DFT results

- ScZrSi2 (Amm2): r2SCAN real part of the dielectric function at 633 nm 5.7, ε_2 at 633 nm 17
- trigonal Mo2Ba2F11 (P3_2): r2SCAN+U nearest-neighbour bond length d(Mo–F) 1.92 angstrom, nearest-neighbour bond length d(Ba–F) 2.41 angstrom